compound; system; method; remark; result
gaseous TiCp2(OH)2; -; PBE0-D3(BJ); -; "shortest Ti-C distance (centre to ligand) 2.398 Å; longest Ti-C distance (centre to ligand) 2.438 Å; Ti-O distance (centre to ligand) 1.876 Å; intrinsic atomic orbital charge on the central Ti 1.39 e; Bader charge on the central Ti 2.05 e"
polar o-Hf0.5Zr0.5O2 with 18.8% of the cations replaced by Sn; no applied stress, random alloy modelled by one Hf13Zr13Sn6O64 SQS, single-domain, axis convention: 1 the longest axis, 3 parallel to P on the fluorite-referenced branch; DFT-LDA; not checked against measurements; "elastic constant C11 319 GPa; elastic constant C22 385 GPa; elastic constant C33 364 GPa; elastic constant C23 121 GPa; elastic constant C13 80 GPa; elastic constant C12 130 GPa"
Ta(CH3)Cl2* dissociation to TaCl2* + CH3* on Al3Ta(110)-Al; -; optB88-vdW//rev-vdW-DF2; this method puts whole depositions too far uphill; reaction energy (each species adsorbed separately) 0.12 eV
Ir(CH3NC(CH2)NCH3)(CO)2 adsorbed on Si-terminated IrSi(011) (axes b < a < c); -; optB88-vdW//rev-vdW-DF2; the same calculation in rev-vdW-DF2 missed its lab check; formation energy (against Ir(s), CH4(g), NH3(g), H2O(g) and H2(g)) 5.80 eV
4H-carborundum; substitutional boron on the carbon site (B_C), 4H polytype, charge state +1, S = 1, at the quasi-cubic C site, approximately Cs symmetry; HSE; "such values missed their lab check; the ground state is unsure; not corrected for spin contamination; values under 150 MHz may be the supercell's"; "zero-field splitting D (spin-spin part only) 3250 MHz; size of the zero-field splitting E (spin-spin part only) 14 MHz"
V_O near the Al2O3/Ge(001) interface; 3.4 Å deep in a-Al2O3 on the lower Ge(001) face, interface 2, 3 Al neighbours; HSE; "one site in one model; a nearby site is lower; a lower state of another sort isn't counted; includes a wider rearrangement of the stack; not converged with the cell's size; a lower structure may be missing; this method missed its lab check"; effective correlation energy U (charge +1) -0.35 eV
isolated system of one neutral oxygen atom and one neutral gold atom; head-on impact, CM-frame energies, lowest electronic state obtained; scalar-relativistic LDA; not checked against measurements; "distance of closest approach (at 1000 eV) 0.4931 Å; distance of closest approach (at 3000 eV) 0.3335 Å"
threefold-coordinated Si atom (Si_3≡Si•) near the interface of La-doped HfO2/SiO2 on Si(001); 0.7 Å deep in Si, interface 4, bottom Si(001)/SiO2 interface; r²SCAN; "one site in one model; one charge is only metastable; the same calculation in HSE06 failed its lab check"; "transition level above valence band of Si (+1/0) -0.11 eV; transition level above valence band of Si (0/-1) 0.79 eV"